YSeI (space group Pmmn); HSE06+D3; volume 36.3 Å³ per atom
WAs2 (space group C2/m); MS2; density of states within about 0.2 eV of the Fermi level 0.374 states/eV per atom
Zn2SnSe4 (space group I-4), at 3 GPa; r²SCAN; theoretical smallest direct gap 1.344 eV
ordered Hg0.5Zn0.5Se (space group P-4m2); r²SCAN; energy of formation -0.53 eV per atom
Ti3Mo3Si4 (space group Amm2); PET-OMAD-S (machine-learned potential); energy of formation -0.69 eV per atom
Ti2CoGa3 (space group P4/mmm); LDA; theoretical band gap 0.00 eV
NaAg3ZrS4 (space group P-43m); MS2; theoretical band gap 1.60 eV
Cs2Na2HgSb2 (space group R-3m); r²SCAN; theoretical smallest direct gap 1.081 eV
SiC (space group C2/m), -3.6% axial strain in the [100] direction; PET-OMat-S (machine-learned potential); energy relative to the unstrained cell 16.32 meV/atom; uniaxial stress, positive in tension -13.04 GPa
ScCo4Au (space group F-43m); GGA-PBEsol; lowest optical phonon at the zone centre (negative if imaginary) 115.5 cm⁻¹
Hg4S2SeTe (space group Cm); GGA-PBEsol; energy of formation -0.09 eV per atom
Sr2AlNbO6 (space group I4/m); LDA; mean electron mass 0.87 electron masses
MgHfIrAl (space group F-43m); PBEsol+D3(BJ)-ATM; lowest optical phonon at the zone centre (negative if imaginary) 148.8 cm⁻¹; mean electronic relative permittivity 17.83; long-wavelength refractive index (mean over directions) 4.223; birefringence (extraordinary less ordinary index) 0.000
Mn2CoIn (space group F-43m); mBEEF (remark: not the ground state); energy of formation 0.07 eV per atom
SrTbZn2Ga2 (space group P-3m1); GGA-PBEsol; energy of formation -0.51 eV per atom
WTlOBr4 (space group C2/m), (100) plane strained biaxially by +1.6%; rVV10; volume 27.0 Å³ per atom
Sc4NO3 (space group Pm-3m); HSE; Poisson's ratio (Hill average) 0.220; longitudinal speed of sound in a polycrystal 9.202 km/s; transverse speed of sound in a polycrystal 5.511 km/s; elastic Debye temperature 817.5 K
Co2Si (space group Fm-3m), (001) biaxial strain, ε_∥ = +2%, ε_⊥ = 0; HSE; density of states within about 0.2 eV of the Fermi level 0.531 states/eV per atom; spin polarisation near the Fermi level -69.47 %; largest spin moment on one atom 0.797 μB; energy relative to the unstrained cell 11.94 meV/atom; mean in-plane stress, positive in tension 7.508 GPa
Cs2Cd2F4BrCl (space group I4mm), same cell size and shape as Rb2Cd2F4BrCl; r²SCAN; static permittivity 5.0
Ba2AuCu (space group R3m); GGA-PBEsol (remark: without LO-TO splitting); top optical phonon 148 cm⁻¹
TlAsTe2 (space group R3m); HSE12s; theoretical band gap 0.29 eV [expt.: TlAsTe2 (amorphous): optical gap = 0.62 eV (300 K)]
CuPdAu7 (space group P312); PET-OMat-S (machine-learned potential); shear modulus (Hill average) 17.47 GPa; Young's modulus (Hill average) 50.31 GPa; highest zone-centre vibration of the computed cell 160.1 cm⁻¹; energy of mixing from Pd2Au7 and Cu2Au7 in the P-31m structure -6.625 meV/atom; Poisson's ratio (Hill average) 0.440; longitudinal speed of sound in a polycrystal 3.110 km/s
K2AlGaTe4 (space group I-42m); r2SCAN+D3(BJ)-ATM; volume 31.8 Å³ per atom
Ag2Cu2TiTe4 (space group I-42m), (001) plane strained biaxially by -1.5%; HSE; lattice constant a 6.024 Å; lattice constant c 13.24 Å; density 6.227 g/cm³; mean distance to the nearest neighbour 2.631 Å; shortest distance from Ti to its first shell of neighbours 2.634 Å; longest distance from Ti to its first shell of neighbours 2.634 Å
Au2InGaS4 (space group I-4), same cell size and shape as Ag2InGaS4; r²SCAN; mean distance to the nearest neighbour 2.389 Å; mean distance from the Au site to its 4 nearest neighbours 2.536 Å
Pt7Ni (space group Fm-3m); rMS-RPBEl; volume 14.5 Å³ per atom
MgCd2STe2 (space group P3m1); r²SCAN; theoretical smallest direct gap 1.273 eV
Zr3SiSe (space group Cmcm), (001) plane strained biaxially by +0.8%; GGA-PBEsol (remark: without LO-TO splitting); top optical phonon 355 cm⁻¹
PdInSn (space group F-43m); rev-vdW-DF2 (remark: without LO-TO splitting); top optical phonon 142 cm⁻¹
TeS2 (space group R-3m), +2.4% uniaxial strain along [11-20]; LDA; theoretical band gap 0.00 eV
Mg4Se3Te (space group R3m); GGA-PBEsol; bulk modulus 44 GPa
In4Sn (space group C2/m), (001) plane strained biaxially by +1.5%; AM05 (remark: doubtful); energy relative to the unstrained cell 3.681 meV/atom